Compound	Symmetry	Theory	Remark	E_form [eV per atom]
Sc6AsP4Bi	C2/m	HSE06 hybrid DFT	doubtful: it includes the strain energy of another functional's geometry	-1.49
Sr2MnBr6	R-3	rev-vdW-DF2	-	-1.89
Sn2Pb5Si	Pmm2	r2SCAN meta-GGA	-	0.22
CoNi3TaGe	P3m1	DFT (PBEsol)	-	-0.26